First-principles data

HSE06 hybrid DFT gives an O interstitial adjacent to a Ga-on-Zn antisite defect (O_i–Ga_Zn) in Ga1 In1 O4 Zn1 in P2/m (Ga and Zn ordered in rows, charge 0, spin 1/2, about C1 symmetry, nucleus: O with 2 Ga at 1.81 to 1.88 Å, part of the defect and with the most spin) (remark: this charge is never the stable one) a Fermi contact hyperfine coupling a_iso of ¹⁷O of -56.5 MHz, a ¹⁷O anisotropic hfi parameter (A∥ − a)/2 of -91.3 MHz, a site spin magnetisation (Voronoi-cell integration) of 0.550 electrons, a s-orbital spin population in the atom's PAW sphere of 0.011 electrons and a PAW-sphere p spin population of the atom of 0.477 electrons.
r²SCAN on r²SCAN+rVV10 geometries predicts that an F atom (bonded to C, and to Zr of the surface) of intact adsorbed hexafluoroacetylacetone (enol) on bare (-111) surface of monoclinic ZrO2 (adsorption density 0.75 nm⁻²) (remark: at best metastable, as a reacted form is lower) has a Bader charge on F in the ground state of -0.68 e, a Bader charge of F with the core hole (hole charge included) of 0.02 e and an adsorbate Bader electron gain in the core-hole state (overstates charge transfer) of 0.13.
r²SCAN+rVV10 predicts that one Xe atom in amorphous SiO2 (low density) (transition state at a single cell's bottleneck: centre to nearest atom of the empty glass 2.69 Å, ring composition 9 Si and 9 O, shortest guest–glass separation Xe···O 3.06 Å) (remark: the glass is a bond-switching model; the top is approximate, as no saddle converged) has a harmonic wavenumber ν̃ of the highest-frequency guest mode in a rigid glass matrix of 100 cm⁻¹ and a 2nd highest harmonic vibrational wavenumber of the guest in the rigid glass of 60 cm⁻¹.
ωB97X-D3(BJ) predicts that gaseous CdCl2⁺ (doublet, cation of: cadmium dichloride) has a min. Cd-Cl distance (centre to ligand) of 2.221 Å, a maximum Cd–Cl distance (central atom to ligand) of 2.475 Å and a Cl–Cd–Cl angle of 180 deg.